First-principles data

At the HSE06 level, neutral V_Ta in Ti2TaB6 (No. 162) (54 atoms/cell) shows an electronic DOS in a window of about ±0.4 eV centered on the Fermi energy of 0.140 states/eV per atom.

At the HSE06 level, Y_Tb in TbCu4In (No. 216) (site fraction 1/4) shows an electronic DOS in a window of about ±0.4 eV centered on the Fermi energy of 0.142 states/eV per atom, a spin polarisation in the vicinity of the Fermi level of -5.61 %, a cell spin magnetic moment of 18.05 μB and a max. atomic spin moment ms of 6.057 μB.

According to HSE12s, neutral V_Si (next to 1 Ge, 5 Mo and 3 Ti) in Ti5Mo5Ge3Si3 (No. 8) (32 atoms/cell) has an electronic DOS in a window of about ±0.4 eV centered on the Fermi energy of 0.393 states/eV per atom.

At the r2SCAN level, HfMoSn2Se8 (No. 12) (remark: not the ground state) shows an electronic DOS in a window of about ±0.4 eV centered on the Fermi energy of 0.372 states/eV per atom, a spin polarisation in the vicinity of the Fermi level of 41.42 % and a max. atomic spin moment ms of 1.620 μB.

At the BLYP level, neutral V_Si in Sc4Si3 (No. 220) (28 atoms/cell) shows an electronic DOS in a window of about ±0.4 eV centered on the Fermi energy of 0.766 states/eV per atom.

According to LDA, Si_Bi in Ti3Bi (No. 223) (site fraction 1/8) has an electronic DOS in a window of about ±0.4 eV centered on the Fermi energy of 1.451 states/eV per atom.

At the HSE06 level, Ba3Ti2O6 (No. 139) shows an electronic DOS in a window of about ±0.4 eV centered on the Fermi energy of 0.214 states/eV per atom.

At the HSE06 level, F_C in 211 MAX phase Nb2AlC (site fraction 1/8) shows an electronic DOS in a window of about ±0.4 eV centered on the Fermi energy of 0.261 states/eV per atom.

At the LDA level, Ge_Al in A15 V3Al (with 12.5% germanium) shows an electronic DOS in a window of about ±0.4 eV centered on the Fermi energy of 1.481 states/eV per atom.

According to r2SCAN+rVV10, Ni_Au (10-fold site) in MgAu5As (No. 123) (site fraction 1/20) has an electronic DOS in a window of about ±0.4 eV centered on the Fermi energy of 0.351 states/eV per atom.

At the r2SCAN level, ZrTa2N (No. 129) shows an electronic DOS in a window of about ±0.4 eV centered on the Fermi energy of 0.597 states/eV per atom.

At the r2SCAN level, La2GaSb4 (No. 115) shows an electronic DOS in a window of about ±0.4 eV centered on the Fermi energy of 0.293 states/eV per atom.

At the MS1 level, Y3Ag2Al7 (No. 12) shows an electronic DOS in a window of about ±0.4 eV centered on the Fermi energy of 0.342 states/eV per atom.

At the HSE06 level, Nb substituting for Ta in ZrTa4 (I4/m) (1 in 20) shows an electronic DOS in a window of about ±0.4 eV centered on the Fermi energy of 1.062 states/eV per atom.

According to HISS, Sb_Si (site 1 of 2) in Hf5Si4 (No. 92) (site fraction 1/16) has an electronic DOS in a window of about ±0.4 eV centered on the Fermi energy of 0.383 states/eV per atom.

At the PBEsol level, Au substituting for Ni in NbNi2Al (P4/mmm) (25% Au) shows an electronic DOS in a window of about ±0.4 eV centered on the Fermi energy of 0.724 states/eV per atom.

At the r2SCAN level, Sc_Yb (20-fold site) in YbCuAl2 (No. 12) (site fraction 1/9) (remark: doubtful: two programs disagree under PBEsol) shows an electronic DOS in a window of about ±0.4 eV centered on the Fermi energy of 2.254 states/eV per atom.

According to r2SCAN-L, W2Ni5Pt (No. 115) (long dopant–dopant distance) (remark: doubtful: the average over energy may be far from the value at the Fermi level itself, and can even change the other way) has an electronic DOS in a window of about ±0.4 eV centered on the Fermi energy of 0.403 states/eV per atom.

According to PBEsol, Cd_In in MgTiPdIn (No. 99) (site fraction 1/8) has an electronic DOS in a window of about ±0.4 eV centered on the Fermi energy of 0.791 states/eV per atom.

According to r2SCAN-L, a neutral S vacancy (next to 2 Ti and 1 W) in Ti2WMoS8 (Pmm2) (24-atom cell) has an electronic DOS in a window of about ±0.4 eV centered on the Fermi energy of 0.449 states/eV per atom.

At the HSE06 level, LaTiAlGe2 (No. 119) shows an electronic DOS in a window of about ±0.4 eV centered on the Fermi energy of 0.490 states/eV per atom.

At the GAM level, Ca2RhPt3Ga4 (No. 115) shows an electronic DOS in a window of about ±0.4 eV centered on the Fermi energy of 0.407 states/eV per atom.

According to mBEEF, a neutral S vacancy (site 6 of 8) in ZrNb2MoS8 (P3m1) (36-atom cell) (remark: doubtful: a missing or small moment may come from starting with too little spin, or none) has an electronic DOS in a window of about ±0.4 eV centered on the Fermi energy of 0.486 states/eV per atom, a spin polarisation in the vicinity of the Fermi level of 5.93 %, a cell spin magnetic moment of 1.891 μB and a max. atomic spin moment ms of 0.561 μB.

At the LDA level, Al substituting for Ta in TaSi2 (P3112) (1 in 9) (remark: doubtful: the average over energy may be far from the value at the Fermi level itself, and can even change the other way) shows an electronic DOS in a window of about ±0.4 eV centered on the Fermi energy of 0.288 states/eV per atom.